Calculated properties

(100) TiO2/SnO2 SL (anatase), period of 2 + 2 cation planes, relaxed to zero stress | LDA (remark: not checked against measurements) | energy relative to 0.5 anatase TiO2 + 0.5 rutile SnO2: 213.1 meV per formula unit